Computed values

According to r2SCAN, monoclinic ordered YGe$_{0.5}$Si$_{0.5}$ (P2$_1$/m, monoclinic) has a bulk modulus B$_0$ of 89 GPa.
At the r²SCAN+rVV10 level, a (120)-oriented orthorhombic antimony trifluoride surface (Ama2, orthorhombic) shows a surface energy γ of 0.37 J m⁻².
According to scattering in proportion to the density of states in r²SCAN with spin-orbit coupling, hexagonal HfAl$_4$C$_4$ (P6$_3$mc, hexagonal) (temperature: 300) has an undoped Seebeck coefficient at 300 K (scattering rate proportional to the DOS) of -357 μV/K.
At the r2SCAN level, the (120) surface of Y6SiTe7 (P-1) shows a non-dissociative H$_2$ adsorption energy with the r2SCAN functional of -0.19 eV.
At the r²SCAN+rVV10 level, Sc3ZrGaSi2Te (Cmcm) (remark: the magnetic order is undecided) shows a maximum local magnetic moment of 0.06 μB, a magnetisation μ$_{0M}$ of 0.02 T, a magnitude of the spin polarization at the Fermi level of 8 % and a magnetic energy difference ΔE = E$_{other}$ − E$_{FM}$ (lowest-energy other order) of 1 meV per magnetic atom.
According to r2SCAN, trigonal Mo$_3$N$_3$H (P$\bar{3}$m1, trigonal) has a V/N of 9.5 Å³ per atom.
At the r²SCAN+rVV10 level, a (110)-oriented orthorhombic TlCuO$_2$ surface (Cmcm, orthorhombic) (against: TiO2) shows a depth of the valence band maximum below the vacuum level in semilocal DFT of 4.52 eV and an electron affinity at the semilocal level of 4.17 eV.
At the r2SCAN level, orthorhombic ordered In$_{0.5}$Al$_{0.5}$F$_2$ (Pnma, orthorhombic) shows a r2SCAN electronic dielectric constant of 3.31.
At the r²SCAN+U level, tetragonal MoO(PO$_4$) (P4/n, tetragonal) (remark: the magnetic order is undecided) shows a magnetization M of 0.14 μB per atom.
According to r2SCAN, a (100)-oriented cubic Sc$_2$WAl$_3$ surface (P4$_3$32, cubic) has a workfunction of 3.64 eV.
At the r²SCAN+rVV10 level, Ca8Sb2Te5 (Cmcm) shows a magnetization M of 0.00 μB per atom.
At the HSE06 level, rhombohedral Cs$_3$BSe$_3$ (R$\bar{3}$c, rhombohedral) shows a theoretical VBM–CBM gap of 2.91 eV.